Crystal & Space group & System & Method & Result & experiment \\
\hline
CaYAlO4 & I4mm & - & r²SCAN & static dielectric constant 23.7 & CaYAlO4 (phase not stated): static permittivity 20 (77 K, at 5 GHz) \\
GaAs:Be (40% AlAs, [Be] = 10^19 cm⁻³, growth temperature 900 °C, anion share 0.7) & - & - & HSE (33% exact exchange) with PBEsol spin-orbit shift & acceptor ionisation energy 0.0370 eV & - \\
Cu3TaTe2Se2 & Cmm2 & - & HSE06+D3 & V/N 23.1 Å3/atom & - \\
B2 YIr & Pm-3m & (110) surface & GGA-PBE & E_surf 1.38 J/m^2 & - \\